Simulation summary

Formula & Symmetry & Case & Theory & Remark & Surface formation energy [J/m^2] \\
\hline
tetragonal BaMn$_2$P$_2$(101) surface & I4/mmm & 7.2 Å film & PBEsol & - & 1.4 \\
trigonal Cd$_2$PCl(11-20) surface & P3m1 & 8.6 Å film & PBE & doubtful: it includes the strain energy of another functional's geometry & 0.2 \\
rhombohedral Al$_4$AsSb$_3$(11-20) surface & R3m & 8.5 Å film & r²SCAN & - & 0.6 \\
cubic Ba$_2$CaOsO$_6$(110) surface & Fm-3m & 9.0 Å film & PET-OMat-S (machine-learned potential) & - & 0.9 \\